First-principles data

Q: What does r2SCAN+rVV10 give for Al-P co-doped m-Hf₀.₅Zr₀.₅O₂ (P21/c), 9.38 cat% Al and 9.38 cat% P (stress-free, one quasi-random Hf13Zr13Al3P3O64 cell)?
A: The CN_eff(P) is 4.0, the average length of bonds to P is 1.551 Å, the CN_eff(O) is 2.7 and the average length of bonds to O is 1.985 Å.

Q: What does transition-state theory on optB88-vdW//r2SCAN+rVV10 give for the reaction O-H* + Hf(NMe2)4 → O-Hf(NMe2)3* + HNMe2 (Hf(NMe2)4 = tetrakis(dimethylamido)hafnium) at a full inhibitor layer of tris(dimethylamino)(methyl)silane (bound by SiMe(NMe2)3 + H* → SiC5H15N2* + C2H7N; 1.4 per nm²) on amorphous SiO2 with 4.1 OH per nm² (1.45 nm² cell, gas at 10 Pa) (remark: not checked against measurements; one patch of a glass that a learned potential made; the slab has a lower form; with estimated vibrations)?
A: The Arrhenius activation energy of the reaction from the adsorbed state at 250 °C is 0.63 eV, the log10(k/s⁻¹) from the adsorbed state at 250 °C is 3.6, the log10 of the rate constant of the reverse reaction in s⁻¹ at 250 °C is 6.2 and the log10 of the fraction of impinging molecules that react at 250 °C is -4.8.

Q: What does CCSD(T)//ωB97X-D3(BJ) give for the gas-phase dissociative ionization e⁻ + CF2ClI → CFClI + F⁺ + 2 e⁻?
A: The thermochemical threshold at 0 K is 22.11 eV.

Task: estimate the DFT-r2SCAN result for oxygen interstitial at the I_2 intrinsic stacking fault on the (0001) plane in hexagonal Zr (P6₃/mmc, no. 194) (remark: not checked against measurements).
Answer: defect–fault interaction energy at the energetically preferred fault site, negative if attractive -0.042 eV

Task: estimate the PBE0-D3(BJ) result for gaseous Cu(C5Me5).
Answer: d_min(Cu-C), central atom to ligand 2.146 Å, longest Cu-C bond length, centre to ligand 2.150 Å, intrinsic atomic orbital (IAO) charge of the central Cu atom 0.89 e and Q_Bader of the central Cu 0.51 e

Q: What does transition-state theory on rev-vdW-DF2//r2SCAN+rVV10 give for tricarbonyl(trimethylenemethane)ruthenium adsorbed on a full inhibitor layer of butanethiol (bound by BuSH → C4H9S* + ½ H2; 6.1 per nm²) on bare Cu(111) (1.48 nm² cell, gas at 10 Pa) (remark: not checked against measurements; with estimated vibrations)?
A: The log₁₀ of the equilibrium fractional surface coverage of the undissociated molecule at 250 °C, reactions excluded is -11.8.

Q: What does transition-state theory on rev-vdW-DF2//r2SCAN+rVV10 give for the reaction O-H* + MoO2Cl2 → O-MoO2Cl* + HCl at a full inhibitor layer of butanethiol (bound by BuSH + OH* → C4H9S* + H2O; 3.3 per nm²) on amorphous HfO2 with 6.7 OH per nm² (1.19 nm² cell, gas at 10 Pa) (remark: not checked against measurements; from a constrained structure, not a true saddle; one patch of a glass that a learned potential made; the top may be a constrained point on the way into the layer; with estimated vibrations)?
A: The log10 of the site-normalized net reaction rate in s⁻¹ at 250 °C, with competing channels neglected is -0.7, the log10 of the site-normalized net reaction rate in s⁻¹ at 400 °C, with competing channels neglected is -0.7 and the log10 of the site-normalized net reaction rate in s⁻¹ at 550 °C, with competing channels neglected is -0.7.

Task: estimate the ωB97M-V//ωB97X-D3(BJ) result for the gas-phase ion-pair formation e⁻ + CH2SiH3 → SiH3CH⁺ (rearranged) + H⁻ + e⁻ (parent molecule: silylmethyl radical) (remark: not checked against measurements).
Answer: thermochemical threshold at 0 K 10.22 eV

Q: What does ωB97M-V//r2SCAN+rVV10 give for the reaction N-H* + Hf(NMe2)4 → N-Hf(NMe2)3* + HNMe2 (Hf(NMe2)4 = tetrakis(dimethylamido)hafnium) on amorphous Si₂N₂O functionalized with NH₂ at 1.7/nm², OH at 3.4/nm² and NH at 3.4/nm² (1.18 nm² cell) (remark: not checked against measurements; its edge-sharing tetrahedra may be unusually reactive; one patch of a glass that a learned potential made; the slab has a lower form)?
A: The reaction energy from the separated reactants to the adsorbed products is -1.99 eV, the reaction energy including product desorption, relative to the separated reactants is -1.41 eV and the by-product desorption energy is 0.58 eV.

Q: What does HSE06 + Boltzmann transport with a constant mean free path give for hexagonal BaAu₅ (P6/mmm, no. 191) (r2SCAN structure) (remark: the same calculation in r2SCAN missed its lab check; a component's sign depends on the scattering that is assumed; so anisotropic that a polycrystal's value can lie far from the mean)?
A: The ordinary low-field Hall coefficient R_H for B ∥ a at 295 K (negative for electrons) is -0.651 ×10⁻¹⁰ m³/C, the normal Hall coefficient at 295 K in a weak magnetic field parallel to c (negative for n-type conduction) is -4.10 ×10⁻¹⁰ m³/C and the directionally averaged low-field Hall coefficient R_0 at T = 295 K is -1.80 ×10⁻¹⁰ m³/C.

Task: estimate the r2SCAN-D4//ωB97X-D3(BJ) result for the reaction RhCl(PF₃)₂(g) + SiH₃N(CH₃)₂(g) → Rh(N(CH₃)₂)(PF₃)₂(g) + SiH₃Cl(g) (ligand exchange) (remark: not checked against measurements).
Answer: ΔH_r(T = 298 K) 8.9 kJ/mol

Q: What does PBEsol on HSE06 geometries give for Ga on Si's site next to interstitial Fe in diamond cubic Si (Fd-3m) (charge 0, spin 3/2, about C3v symmetry, nucleus: Si with 3 Si at 2.35 to 2.39 Å, 1 Ga at 2.44 Å and 1 Fe at 2.69 Å, 2.69 Å from the atom with the most spin, mean of 3 alike)?
A: The Voronoi atomic spin population ρ is 0.041 electrons.

Q: What does transition-state theory with Eckart tunneling on PW6B95-D3(BJ)//ωB97X-D3(BJ) give for the formation of AlF₂ and SiH₃F from AlF₃ and SiH₃ via gas-phase abstraction?
A: The log10(k_∞/cm³ molecule⁻¹ s⁻¹) at 100 °C is -13.3, the log10(k_∞/cm³ molecule⁻¹ s⁻¹) at 200 °C is -13.2, the log10(k_∞/cm³ molecule⁻¹ s⁻¹) at 300 °C is -13.1 and the log10(k_∞/cm³ molecule⁻¹ s⁻¹) at 400 °C is -13.0.

Task: estimate the ωB97M-V//ωB97X-D3(BJ) result for gaseous TaBr (name: tantalum monobromide) (remark: not checked against measurements; includes a large, rough spin-orbit shift; a ground state's spin is unsure).
Answer: ionization energy without geometry relaxation 7.59 eV and AIE 7.52 eV

Q: What does r2SCAN+rVV10 give for the reaction Si-O + H2O → Si-OH + H-O of one molecule with one Si-O bond in a-MgSiO₃ (at one 1.62 Å bond picked as typical, with the attacked Si bonded to 4 O, and the leaving O to 2 Si at an angle of 122° to the bond) (remark: a learned potential made the glass; the highest of 2 saddles; the attacked bond doesn't fully break)?
A: The calculated E_g (Γ point, TS) is 4.27 eV.

Q: What does PBE0-D3(BJ) give for the gas-phase reaction Al(C2H5)Br2 → AlBr2 + C2H5 (remark: not checked against measurements)?
A: The ΔH_r(T = 298 K) is 303.8 kJ/mol and the entropy change of the reaction at 298 K and 1 bar is 179 J/(mol K).

Q: What does r2SCAN+rVV10 give for the MoSe₂/In₂S₃ heterobilayer with polar α-In₂Se₃-type In₂S₃ (2×2 on √3×√3 cells, rotated by 30°, the polar layer strained to fit, the polar layer's dipole away from MoSe2, which lies on its sixfold side) (remark: not checked against measurements; rough, as the gap is nearly or fully closed)?
A: The interlayer binding energy is 15.33 meV Å⁻², the vertical separation between the closest atomic planes of neighboring layers is 3.400 Å and the transferred electron density Δn from the polar layer to MoSe₂ is -3.86 ×10¹² cm⁻².

Q: What does DFT-PBEsol give for wurtzite AlN with Ga on 8.33% of the cation sites and La on 8.33% of the cation sites (stress-free, one quasi-random Al40Ga4La4N48 cell, single domain) (remark: not checked against measurements)?
A: The piezoelectric coefficient e33 is 1.58 C m⁻², the piezoelectric coefficient e31 is -0.58 C m⁻², the piezoelectric coefficient e15 is -0.51 C m⁻² and the clamped-film piezoelectric coefficient e31,f is -1.13 C m⁻².

Task: estimate the PBEsol on rescaled r2SCAN geometries result for a free-standing 0.95 nm diameter [2-1-10] nanowire of MoP (P-6m2) (16 atoms per repeat, as Mo8P8).
Answer: maximum magnetic moment per atomic site 0.55 μ_B, algebraically smallest magnetic moment on any atom (largest moment defined as positive) -0.02 μ_B and Σμ_i over all atoms in the 16-atom cell 0.78 μ_B

Task: estimate the rev-vdW-DF2 result for CCNH₂(ads) → CCNH(ads) + H(ads) on NiSi(111) with mixed Ni/Si termination.
Answer: breaking N-H bond distance at the TS 1.61 Å, absolute value of the transition-state imaginary frequency, frozen slab 670 cm⁻¹, net Bader charge of the adsorbate at the transition state -2.21 e and ZPE correction to E_a,fwd -0.22 eV

Q: What does DFT-r2SCAN give for Sn on Ga's site with added H near the interface of amorphous SiO2 on amorphous InGaZnO4 (model 2) (2.5 Å into the amorphous InGaZnO4 from interface 1) (remark: one site in one model; this method missed its lab check)?
A: The O–H bond length in charge state +2 is 0.991 Å, the harmonic wavenumber of the O-H stretching vibration for charge state +2 is 3211 cm⁻¹, the O-H stretch wavenumber with anharmonic correction, charge +2 is 2859 cm⁻¹, the harmonic O–D stretching frequency, charge state +2 is 2337 cm⁻¹ and the anharmonic O-D stretch wavenumber at charge state +2 is 2155 cm⁻¹.

Task: estimate the DFT-PBEsol result for cubic Laves phase LaRh₂ (r2SCAN structure).
Answer: ρ₀λ product (constant mean free path approximation) 18.1 ×10⁻¹⁶ Ω m²

Task: estimate the HISS result for Cl on O's site in amorphous In-Ga-Zn oxide (In:Ga:Zn = 1:1:2) (at an O site originally bonded to Zn at 1.94 Å, Zn at 2.00 Å, In at 2.12 Å, Ga at 2.14 Å, Fermi level at the conduction band minimum, against ½Cl2 and ½O2) (remark: a learned potential made the glass; not checked against measurements; one site in one model; includes a lasting rearrangement of the glass).
Answer: charged-state formation energy (q = -1) 3.10 eV

Task: estimate the transition-state theory on optB88-vdW//r2SCAN+rVV10 result for the reaction [C2H3O2]* + Mo(MeCp)(CO)2(NO) → [C2H3O2]Mo(MeCp)(CO)(NO)* + CO (Mo(MeCp)(CO)2(NO) = dicarbonyl(methylcyclopentadienyl)(nitrosyl)molybdenum) at a full inhibitor layer of acetic acid (bound by AcOH + NH2* → C2H3O2* + NH3; 4.3 per nm²) on a-Si₃N₄ surface bearing 4.3 NH₂ groups and 4.3 NH groups per nm² (1.16 nm² cell, gas at 10 Pa) (remark: not checked against measurements; an unconfirmed saddle; its edge-sharing tetrahedra may be unusually reactive; one patch of a glass that a learned potential made; the slab has a lower form; with estimated vibrations).
Answer: log10 of the site-normalized net reaction rate in s⁻¹ at 150 °C, with competing channels neglected -12.6, log10 of the site-normalized net reaction rate in s⁻¹ at 250 °C, with competing channels neglected -10.5 and log10 of the site-normalized net reaction rate in s⁻¹ at 350 °C, with competing channels neglected -9.1